DFT results

Cr₂N₄TiV (Pmm2), at a pressure of 4.5 GPa by DFT (r2SCAN) (remark: doubtful) → total magnetic moment per atom 0.39 μB/atom
AuO₂Y (P6₃/mmc), (0001) in-plane biaxial strain of -0.5% by DFT-PBEsol → theoretical smallest valence-to-conduction band gap at the same k-point 2.603 eV
AuLa₂LiO₂Se₂ (P4̄m2) by PBEsol+D3 → average volume per atom 18.4 A^3/atom
Pd₃Zn (Fm3̄m) by DFT (r2SCAN) → ΔEf -0.31 eV per atom
Mn3Ir (I4/mmm), -1.2% biaxial strain in the (001) plane by DFT-PBEsol → strain component in the direction normal to (001) 1.205 %
C₃Ta₂Zr₂ (C2/m), at a pressure of 1.5 GPa by DFT (r2SCAN) → a 10.95 Å, b lattice parameter 3.252 Å, cell parameter along the c axis 5.515 Å, theoretical density 10.14 g/cm³, mean nearest-neighbour distance 2.199 Å, d_min(Zr–first shell) 2.294 Å
AlInP₂ (P4̄m2), +1% uniaxial strain parallel to [001] by GFN1-xTB (tight binding) → E(ε) − E(0) 0.379 meV/atom, uniaxial stress (+ tensile, − compressive) 0.511 GPa
pentaniobium trisilicide (Nb₅Si₃) (I4/mcm), (110) in-plane biaxial strain of -1.2% by DFT-PBEsol → D(E) averaged from about 0.4 eV below to about 0.4 eV above EF 0.425 states/eV per atom, E(ε) − E(0) 5.934 meV/atom, average in-plane stress (σxx + σyy)/2 (tensile > 0) -5.121 GPa
Ir₈S₇Te₅ (P1), (001) in-plane biaxial strain of +1.2% by PBE0-1/3 → theoretical band-gap energy 1.65 eV
CoCu8 (I4/mmm) by SevenNet-0 (machine-learned potential) → incompressibility 141 GPa
PbO (F-43m) by ωB97X (remark: doubtful: it includes the strain energy of another functional's geometry) → structural energy difference relative to the P4/nmm form 342.8 meV/atom
KSe₆U₂ (Immm) by DFT (r2SCAN) → total magnetic moment per atom 0.47 μB/atom